Calculated properties

formula & space group & theory & remark & ΔH_mix relative to BiAlO3 (R3c) and BiScO3 (R3c) [meV per atom] \\
\hline
rhombohedral Bi2ScAlO6 & No. 146 & LDA & doubtful: it includes the strain energy of another functional's geometry & 3.384 \\